First-principles data

At the DFT (PBEsol) level, the band of the O-C stretch of CH3 bonded to O (mixed with the bend of OH bonded to Hf and Si; the lower in wavenumber of 2 such; one mode per cell) at the reacting site after the step O-Hf(OMe)3* + H2S → O-Hf(OMe)2(SH)* + MeOH (earlier: Hf(OMe)4 monomer binds at O-H and loses OMe as MeOH) on Q³ α-cristobalite SiO2(101) surface (4.9 SiOH nm⁻²) (cell covering 1.6 square nanometres) (remark: not checked against measurements; the product may have lower forms) shows an out-of-plane IR intensity per cell of 8.4 km/mol.
According to r2SCAN+rVV10, the band of the antisymmetric Si-O stretch of O bonded to two Al and Si (mixed with the rock of CH3 bonded to Si; one mode per cell) at the reacting site after the step O-H* + O-SiMe2(NMe2)* → (O)2SiMe2* + HNMe2 (earlier: SiMe2(NMe2)2 binds at O-H and loses NMe2 as HNMe2) on hydroxylated alpha-Al2O3 (0001) carrying 15.3 × 10¹⁴ bridging OH/cm² (cell covering 1.4 square nanometres) (remark: not checked against measurements; the product may have lower forms) has an out-of-plane IR intensity per cell of 45 km/mol.
According to DFT (PBEsol), the band of the Ge-H stretch of GeH3 bonded to Si (the higher in wavenumber of 2 such; one mode per cell) at the reacting site after the step GeH4(g) → GeH3* + H* (at the two atoms of one dimer (bare Si and bare Sn)) on clean Si(001)-2×1 (2.4 nm² cell) (remark: not checked against measurements; the product may have lower forms; rough, from few k-points) has an absolute IR intensity A per cell (E ∥ surface, both directions summed) of 26 km/mol.
At the r2SCAN+rVV10 level, the band of the umbrella of CH3 bonded to C (mixed with the wag of CH2 bonded to C and N; 2 modes per cell) at the reacting site before the step O-SiH2(NEt2)* + H2O → O-SiH2(OH)* + HNEt2 (earlier: SiH2(NEt2)2 binds at O-H and loses NEt2 as HNEt2) on amorphous InGaZnO4 with 6.9 OH per nm² (1.2 nm² cell) (remark: not checked against measurements; one small patch, and a learned potential made the glass) shows an out-of-plane IR intensity per cell of 0.7 km/mol.
According to r2SCAN+rVV10, the band of the Hf-F stretch of F bonded to two Hf (mixed with the antisymmetric Hf-F stretch of F bonded to three Hf; the higher in wavenumber of 2 such; 9 modes per cell) on fluorinated monoclinic HfO2(-111), with 18.3 F per nm² (cell covering 1.3 square nanometres) (remark: not checked against measurements) has an out-of-plane IR intensity per cell of 58 km/mol.
At the DFT (PBEsol) level, the band of the less bonded N-H stretch of hydrogen-bonded NH2 bonded to Hf and Si (one mode per cell) at the reacting site before the step N-HfCl3* + N2H4 → N-HfCl2(NHNH2)* + HCl (earlier: HfCl4 binds at N-H and loses Cl as HCl) on β-Si3N4(0001) with 6.0 NH2 and 6.0 NH per nm² (1.5 nm² cell) (remark: not checked against measurements) shows an out-of-plane IR intensity per cell of 0.2 km/mol.
At the DFT (PBEsol) level, the band of the umbrella of CH3 bonded to C (4 modes per cell) at the reacting site after the step SiH3(NiPr2) → SiH3* + NiPr2* on clean (0001) surface of ruthenium (cell covering 1.0 square nanometres) (remark: not checked against measurements; the product may have lower forms) shows an out-of-plane IR intensity per cell of 10 km/mol.
At the rev-vdW-DF2 level, the band of the skeletal bend at CH bonded to two C and Ir (mixed with the bend of CH bonded to two C and Ir; skeletal bend at Ir bonded to two C and 9 Ir; the highest in wavenumber of 4 such; 2 modes per cell) at the reacting site after the step RuCp2 → Ru(C5H5)* + C5H5* on clean (111) surface of iridium (cell covering 1.0 square nanometres) (remark: not checked against measurements; the product may have lower forms) shows an out-of-plane IR intensity per cell of 0.0 km/mol.